Sb in place of one Al atom in the top plane of the Al-terminated Al3Ta(110) surface | RPBE on rescaled rev-vdW-DF2 geometries (remark: the same calculation in rev-vdW-DF2 missed its lab check on pure metals) | substitution energy of Sb for Al (Sb referenced to gas-phase SbH3 minus 3/2 H2, Al to solid Al) -1.35 eV | solute segregation energy (zero at the corresponding site 5.3 Å deep, negative where this site is more stable) -1.85 eV
substitutional Cl at a site 2.3 Å below the Ru(10-11) surface | rev-vdW-DF2 (remark: this method missed its lab check on pure metals) | substitution energy ΔE_sub (Cl source: HCl gas minus 0.5 H2, Ru sink: solid Ru) 4.48 eV | solute segregation energy (zero at the corresponding site 4.4 Å deep, negative where this site is more stable) 0.17 eV
Ti filling a single Ni vacancy 0.7 Å beneath the δ-Ni2Si(100) surface with Ni termination, axes b < a < c | r²SCAN+rVV10 on rescaled rev-vdW-DF2 geometries (remark: the same calculation in rev-vdW-DF2 missed its lab check on pure metals; the clean slab may be magnetic; a host atom moved far off its site) | energy to replace one nickel atom with titanium, using solid titanium and ferromagnetic solid nickel as reservoirs 0.51 eV
O in place of one Si atom 5.4 Å below the Sc-terminated ScSi(010) surface, axes c < a < b, O relaxes off the site | rev-vdW-DF2 (remark: this method missed its lab check on pure metals) | E_f(O_Si) referenced to H2O(g) − H2(g) and solid Si 0.07 eV